Computed values

compound & space group & method & highest polar longitudinal frequency [cm-1] \\
\hline
Zr$_2$Pt$_2$GaBi & I-42d, no. 122 & r2SCAN & 232 \\
AgAuF$_5$ & P-1, no. 2 & r2SCAN and HSE06 & 650 \\
hexagonal indium manganite & P6$_3$cm, no. 185 & r2SCAN+U and HSE06 & 739 \\
Zr(PO$_4$)F & C2/c, no. 15 & r2SCAN & 1211 \\
AlMoO$_4$ & Cmmm, no. 65 & r2SCAN+U and HSE06 & 891 \\
Ga2Te2Se & Cc & r2SCAN and r2SCAN+rVV10 & 251 \\
LaBiO4 & I41/a & r2SCAN & 656 \\
Pb$_2$HgO$_2$Cl$_2$ & C2/m, no. 12 & r2SCAN and r2SCAN+rVV10 & 604 \\